Computed values

DFT (r2SCAN) run on AgRhS2 (space group P21/m), gap: HSE06, wavelength: 589, thickness: 500 finished: calculated EP at the smallest direct gap = 1.03 eV